At the HSE06 on r²SCAN geometries level, an O atom (bonded to 3 In and 1 Zn; 3.47 Å from the defect) at an O vacancy with one H 3.2 Å away (charge -1; as H on metal; the missing O was bonded to 1 In, 1 Ga and 2 Zn; the metals nearest to the vacant site are Ga at 1.5 Å, In at 1.9 Å, Zn at 2.2 Å, In at 3.0 Å and In at 3.6 Å) in amorphous indium gallium zinc oxide with an atomic ratio of In:Ga:Zn = 2:1:2 (remark: such values missed their lab check; a learned potential made the glass; metals trap two of the electrons, and in HSE06 such forms are almost never as stable as charge +1) shows a C_Q(¹⁷O) of -2.19 MHz.
According to LAK on r²SCAN geometries, an O atom (bonded to 4 In at 2.06 to 2.58 Å) in amorphous indium gallium zinc oxide with an atomic ratio of In:Ga:Zn = 10:1:1 (sample 5, generated by quenching, no defect introduced) (remark: such values missed their lab check; a learned potential made the glass) has a C_Q(¹⁷O) of -1.27 MHz.
According to LAK on r²SCAN geometries, an O atom (bonded to 3 In and 1 Zn at 2.05 to 2.36 Å) in In-Zn-O in the amorphous phase (In:Zn at. ratio 2:1) (sample 5, generated by quenching, no defect introduced) (remark: such values missed their lab check; a learned potential made the glass) has a C_Q(¹⁷O) of -2.04 MHz.
According to LAK on r²SCAN geometries, an O atom (bonded to 2 In and 2 Zn; 3.16 Å from the defect) at an O vacancy (charge +2; the missing O was bonded to 2 Ga and 1 Zn; nearest metals Ga at 1.7 Å, Ga at 2.3 Å, Zn at 2.5 Å, Ga at 3.4 Å and Zn at 3.7 Å) in amorphous indium gallium zinc oxide with an atomic ratio of In:Ga:Zn = 2:3:1 (remark: such values missed their lab check; a learned potential made the glass; includes a lasting rearrangement of the glass) has a C_Q(¹⁷O) of 2.12 MHz.
According to LAK on r²SCAN geometries, an O atom (neighbours Zn at 1.96 Å (which has 4 O), In at 2.28 Å (5 O), In at 2.30 Å (6 O), In at 2.31 Å (3 O); 3.04 Å from the defect) at an O vacancy with one H 3.0 Å away (charge -1; as H on metal; the missing O was bonded to 2 In and 1 Zn; the metals nearest to the vacant site are In at 1.4 Å, In at 2.4 Å, Zn at 2.6 Å, Ga at 3.1 Å and In at 3.7 Å) in amorphous InGaZnO4 of low density (4.75 g/cm³) (remark: such values missed their lab check; a learned potential made the glass; metals trap two of the electrons, and in HSE06 such forms are almost never as stable as charge +1; the sign means little, as η is near 1) has a C_Q(¹⁷O) of -1.98 MHz and an asymmetry ηQ of the quadrupole coupling tensor of 0.86.
At the HSE06 on r²SCAN geometries level, an O atom (bonded to 3 Ga; 1.65 Å from the defect) at interstitial H (charge -1; as a hydroxyl; nearest metals Ga at 2.3 Å, Ga at 2.5 Å, Ga at 2.6 Å, Zn at 2.7 Å and Ga at 2.9 Å) in Ga-Zn-O in the amorphous phase (Ga:Zn at. ratio 5:1) (remark: such values missed their lab check; a learned potential made the glass; metals trap two of the electrons) shows a C_Q(¹⁷O) of 4.16 MHz.
At the r2SCAN level, an O atom (bonded to 1 In, 1 Ga and 1 Zn; 3.99 Å from the defect) at an O vacancy holding two H (charge +2; as one H on metal and a hydroxyl; the missing O was bonded to 3 In and 1 Zn; nearest metals In at 2.0 Å, Zn at 2.3 Å, In at 2.4 Å, In at 2.8 Å and Zn at 2.8 Å) in amorphous indium gallium zinc oxide with an atomic ratio of In:Ga:Zn = 2:1:3 (remark: such values missed their lab check; a learned potential made the glass) shows a C_Q(¹⁷O) of 3.97 MHz and an asymmetry ηQ of the quadrupole coupling tensor of 0.14.
According to HSE06 on r²SCAN geometries, an O atom (bonded to 3 Ga; 3.71 Å from the defect) at interstitial H (charge +1; as a hydroxyl; nearest metals Ga at 2.3 Å, Ga at 2.5 Å, Ga at 2.5 Å, Ga at 2.7 Å and Zn at 2.8 Å) in Ga-Zn-O in the amorphous phase (Ga:Zn at. ratio 2:1) (remark: such values missed their lab check; a learned potential made the glass; includes a lasting rearrangement of the glass) has a C_Q(¹⁷O) of 5.47 MHz.
At the r²SCAN with semicore states level, an O atom (bonded to 1 In and 2 Ga at 1.83 to 2.19 Å) in In-Ga-O in the amorphous phase (In:Ga at. ratio 1:5) (sample 5, generated by quenching, no defect introduced) (remark: such values missed their lab check; a learned potential made the glass) shows a C_Q(¹⁷O) of 5.33 MHz.
According to r²SCAN with semicore states, an O atom (bonded to 1 In and 2 Ga at 1.84 to 2.11 Å) in In-Ga-O in the amorphous phase (In:Ga at. ratio 1:1) (sample 7, generated by quenching, no defect introduced) (remark: such values missed their lab check; a learned potential made the glass) has a C_Q(¹⁷O) of 5.96 MHz.
According to LAK on r²SCAN geometries, an O atom (bonded to 2 In and 1 Ga; 3.61 Å from the defect) at interstitial H (charge -1; as H on metal; nearest metals Ga at 1.6 Å, Ga at 1.8 Å, Ga at 2.9 Å, Ga at 3.1 Å and In at 3.2 Å) in In-Ga-O in the amorphous phase (In:Ga at. ratio 1:2) (remark: such values missed their lab check; a learned potential made the glass; usually not the lowest form at this charge; includes a lasting rearrangement of the glass) has a C_Q(¹⁷O) of 4.71 MHz.
According to r2SCAN, an O atom (bonded to 3 In; to 3 In and 1 Ga without the defect; 2.92 Å from the defect) at interstitial H (charge -1; as H on metal; nearest metals In at 1.8 Å, Ga at 2.1 Å, In at 2.7 Å, In at 2.9 Å and In at 3.3 Å) in In-Ga-O in the amorphous phase (In:Ga at. ratio 3:1) (remark: such values missed their lab check; a learned potential made the glass; usually not the lowest form at this charge) has a C_Q(¹⁷O) of -3.19 MHz and an asymmetry ηQ of the quadrupole coupling tensor of 0.42.
At the LAK on r²SCAN geometries level, an O atom (bonded to 2 In and 2 Zn at 2.02 to 2.20 Å) in In-Zn-O in the amorphous phase (In:Zn at. ratio 1:2) (sample 5, generated by quenching, no defect introduced) (remark: such values missed their lab check; a learned potential made the glass) shows a C_Q(¹⁷O) of -3.02 MHz.
According to LAK on r²SCAN geometries, an O atom (bonded to 4 Zn; 3.00 Å from the defect) at interstitial H (charge +1; as a hydroxyl; nearest metals Zn at 2.3 Å, Zn at 2.4 Å, Zn at 2.6 Å, Zn at 2.7 Å and Zn at 2.8 Å) in In-Zn-O in the amorphous phase (In:Zn at. ratio 1:5) (remark: such values missed their lab check; a learned potential made the glass; includes a lasting rearrangement of the glass) has a C_Q(¹⁷O) of -1.94 MHz.
At the HSE06 on r²SCAN geometries level, an O atom (bonded to 3 Ga; 3.98 Å from the defect) at interstitial H (charge +1; as a hydroxyl; nearest metals Zn at 2.4 Å, Ga at 2.5 Å, Zn at 2.6 Å, Ga at 2.6 Å and Zn at 2.8 Å) in Ga-Zn-O in the amorphous phase (Ga:Zn at. ratio 1:5) (remark: such values missed their lab check; a learned potential made the glass) shows a C_Q(¹⁷O) of 4.46 MHz.
According to HSE06 on r²SCAN geometries, an O atom (bonded to 1 In and 2 Ga; 3.05 Å from the defect) at interstitial H (charge -1; as a hydroxyl; nearest metals In at 2.5 Å, In at 2.7 Å, In at 2.7 Å, In at 2.7 Å and In at 2.8 Å) in amorphous In-Ga oxide (In:Ga = 2:1) (remark: such values missed their lab check; a learned potential made the glass; metals trap two of the electrons, and in HSE06 such forms are almost never as stable as charge +1; includes a lasting rearrangement of the glass) has a C_Q(¹⁷O) of 5.21 MHz.
According to r2SCAN, an O atom (bonded to 2 In and 2 Zn; 2.91 Å from the defect) at an O vacancy (charge +2; the missing O was bonded to 4 Zn; nearest metals Zn at 2.5 Å, Zn at 2.6 Å, Zn at 2.6 Å, Zn at 2.9 Å and Zn at 3.0 Å) in amorphous indium gallium zinc oxide with an atomic ratio of In:Ga:Zn = 5:1:6 (remark: such values missed their lab check; a learned potential made the glass) has a C_Q(¹⁷O) of -1.69 MHz and an asymmetry ηQ of the quadrupole coupling tensor of 0.68.
At the r2SCAN level, an O atom (bonded to 2 Ga and 1 Zn; 3.10 Å from the defect) at an O vacancy (charge 0; the missing O was bonded to 3 Ga; nearest metals Ga at 1.5 Å, Ga at 1.6 Å, Ga at 2.6 Å, Ga at 3.5 Å and Zn at 3.5 Å) in amorphous indium gallium zinc oxide with an atomic ratio of In:Ga:Zn = 1:4:1 (remark: such values missed their lab check; a learned potential made the glass) shows a C_Q(¹⁷O) of 4.35 MHz and an asymmetry ηQ of the quadrupole coupling tensor of 0.71.
At the r2SCAN level, an O atom (neighbours In at 2.10 Å (which has 5 O), In at 2.11 Å (6 O), In at 2.19 Å (6 O); 2.38 Å from the defect) at interstitial H (charge -1; as H on metal; nearest metals In at 1.8 Å, In at 2.1 Å, In at 2.8 Å, In at 3.1 Å and In at 3.2 Å) in amorphous In-Zn oxide (In:Zn = 5:1) (remark: such values missed their lab check; a learned potential made the glass; usually not the lowest form at this charge) shows a C_Q(¹⁷O) of 3.92 MHz and an asymmetry ηQ of the quadrupole coupling tensor of 0.66.
At the HSE06 on r²SCAN geometries level, an O atom (bonded to 2 In and 1 Ga; 2.43 Å from the defect) at an O vacancy holding two H (charge 0; as two H on metals; the missing O was bonded to 3 In and 1 Ga; nearest metals In at 2.1 Å, Ga at 2.2 Å, In at 2.4 Å, In at 2.4 Å and Ga at 3.7 Å) in amorphous indium gallium zinc oxide with an atomic ratio of In:Ga:Zn = 3:2:1 (remark: such values missed their lab check; a learned potential made the glass) shows a C_Q(¹⁷O) of 5.15 MHz.
According to HSE06 on r²SCAN geometries, an O atom (bonded to 1 Ga and 3 Zn; 2.99 Å from the defect) at interstitial H (charge -1; as H on metal; nearest metals Zn at 1.6 Å, Zn at 1.8 Å, Ga at 3.1 Å, Ga at 3.2 Å and Zn at 3.3 Å) in Ga-Zn-O in the amorphous phase (Ga:Zn at. ratio 1:1) (remark: such values missed their lab check; a learned potential made the glass; usually not the lowest form at this charge) has a C_Q(¹⁷O) of 2.47 MHz.
According to r2SCAN, an O atom (bonded to 2 Ga and 1 Zn; 2.85 Å from the defect) at an O vacancy (charge +2; the missing O was bonded to 1 Ga and 2 Zn; nearest metals Zn at 2.3 Å, Zn at 2.4 Å, Zn at 2.9 Å, Ga at 3.0 Å and Ga at 3.1 Å) in amorphous In-Ga-Zn oxide (In:Ga:Zn = 1:3:6) (remark: such values missed their lab check; a learned potential made the glass; includes a lasting rearrangement of the glass) has a C_Q(¹⁷O) of 4.29 MHz and an asymmetry ηQ of the quadrupole coupling tensor of 0.37.
According to r2SCAN, an O atom (bonded to 3 In; 3.93 Å from the defect) at an O vacancy (charge 0; the missing O was bonded to 3 In; nearest metals In at 1.5 Å, In at 2.3 Å, In at 2.8 Å, In at 3.8 Å and In at 3.9 Å) in amorphous In-Ga-Zn oxide (In:Ga:Zn = 4:1:1) (remark: such values missed their lab check; a learned potential made the glass; includes a lasting rearrangement of the glass) has a C_Q(¹⁷O) of 5.52 MHz and an asymmetry ηQ of the quadrupole coupling tensor of 0.37.
At the r²SCAN with semicore states level, an O atom (bonded to 2 In and 1 Zn at 1.89 to 2.10 Å) in amorphous indium gallium zinc oxide with an atomic ratio of In:Ga:Zn = 5:1:3 (sample 5, generated by quenching, no defect introduced) (remark: such values missed their lab check; a learned potential made the glass; the sign means little, as η is near 1) shows a C_Q(¹⁷O) of 3.22 MHz.
At the HSE06 on r²SCAN geometries level, an O atom (bonded to 3 In and 1 Ga; 3.61 Å from the defect) at interstitial H (charge -1; as H on metal; nearest metals Zn at 1.6 Å, Ga at 1.8 Å, Zn at 2.9 Å, Ga at 3.0 Å and Ga at 3.3 Å) in amorphous indium gallium zinc oxide with an atomic ratio of In:Ga:Zn = 1:1:2 (remark: such values missed their lab check; a learned potential made the glass; usually not the lowest form at this charge; includes a lasting rearrangement of the glass) shows a C_Q(¹⁷O) of 2.05 MHz.
According to r2SCAN, an O atom (bonded to 1 In, 1 Ga and 1 Zn; 2.84 Å from the defect) at an O vacancy holding one H (charge -1; as H on metal; the missing O was bonded to 2 In, 1 Ga and 1 Zn; nearest metals Ga at 2.1 Å, In at 2.2 Å, Zn at 2.2 Å, In at 2.4 Å and Zn at 3.2 Å) in amorphous In-Ga-Zn oxide (In:Ga:Zn = 1:3:2) (remark: such values missed their lab check; a learned potential made the glass; it may ionize in a larger cell; metals trap two of the electrons, and in HSE06 such forms are almost never as stable as charge +1) has a C_Q(¹⁷O) of 3.35 MHz and an asymmetry ηQ of the quadrupole coupling tensor of 0.74.
According to HSE06 on r²SCAN geometries, an O atom (bonded to 2 In and 2 Zn; 2.69 Å from the defect) at an O vacancy (charge 0; the missing O was bonded to 2 In and 2 Zn; nearest metals In at 1.4 Å, Zn at 1.7 Å, In at 2.6 Å, Zn at 2.7 Å and Zn at 3.0 Å) in In-Zn-O in the amorphous phase (In:Zn at. ratio 1:1) (remark: such values missed their lab check; a learned potential made the glass; it may ionize in a larger cell; the sign means little, as η is near 1) has a C_Q(¹⁷O) of 3.01 MHz.
According to HSE06 on r²SCAN geometries, an O atom (bonded to 2 In and 1 Zn; 2.72 Å from the defect) at an O vacancy holding one H (charge -1; as H on metal; the missing O was bonded to 3 In and 1 Zn; nearest metals In at 2.0 Å, In at 2.0 Å, Zn at 2.3 Å, In at 2.7 Å and Zn at 3.2 Å) in amorphous indium gallium zinc oxide with an atomic ratio of In:Ga:Zn = 4:2:3 (remark: such values missed their lab check; a learned potential made the glass; it may ionize in a larger cell; metals trap two of the electrons, and in HSE06 such forms are almost never as stable as charge +1) has a C_Q(¹⁷O) of 5.19 MHz.
According to r2SCAN, an O atom (bonded to 2 In and 1 Ga; 3.44 Å from the defect) at interstitial H (charge +1; as a hydroxyl; nearest metals Zn at 2.4 Å, In at 2.6 Å, In at 2.7 Å, In at 2.8 Å and In at 3.4 Å) in amorphous indium gallium zinc oxide with an atomic ratio of In:Ga:Zn = 3:1:1 (remark: such values missed their lab check; a learned potential made the glass) has a C_Q(¹⁷O) of 4.59 MHz and an asymmetry ηQ of the quadrupole coupling tensor of 0.60.
At the LAK on r²SCAN geometries level, an O atom (bonded to 2 In and 2 Zn; 3.88 Å from the defect) at an O vacancy holding one H (charge -1; as H on metal; the missing O was bonded to 1 In and 3 Zn; nearest metals In at 1.7 Å, Zn at 1.9 Å, Zn at 2.0 Å, Zn at 2.2 Å and Zn at 3.1 Å) in amorphous In-Zn oxide (In:Zn = 1:3) (remark: such values missed their lab check; a learned potential made the glass; it may ionize in a larger cell; metals trap two of the electrons, and in HSE06 such forms are almost never as stable as charge +1) shows a C_Q(¹⁷O) of -1.80 MHz.
At the r²SCAN with semicore states level, an O atom (bonded to 2 Ga and 1 Zn at 1.84 to 1.97 Å) in Ga-Zn-O in the amorphous phase (Ga:Zn at. ratio 1:2) (sample 6, generated by quenching, no defect introduced) (remark: such values missed their lab check; a learned potential made the glass) shows a C_Q(¹⁷O) of 5.72 MHz.
According to r²SCAN with semicore states, an O atom (bonded to 4 In at 2.10 to 2.18 Å) in amorphous-phase In2O3 (sample 6, generated by quenching, no defect introduced) (remark: such values missed their lab check; a learned potential made the glass) has a C_Q(¹⁷O) of 2.19 MHz.